Task: estimate the r2SCAN on r2SCAN+rVV10 geometries result for a surface O atom (bonded to Si, and to Hf of the adsorbate; accepting an H bond from O; 0.6 Å below the adsorbate-free surface's top heavy atom) beside the adsorbed product of the step O-H* + O-Hf(NEtMe)3* → (O)2Hf(NEtMe)2* + HNEtMe (earlier: Hf(NEtMe)4 binds at O-H and loses NEtMe as HNEtMe) on amorphous SiO2 with 4.1 OH groups/nm² (0.69 nm⁻² coverage) (remark: one small patch, and a learned potential made the glass; the surface is metastable, as it has a lower form; the product may have lower forms).
Answer: net Bader charge of the oxygen atom in the ground state -1.51 e and atoms-in-molecules (AIM) charge on O with the core vacancy present and its charge counted -0.85 e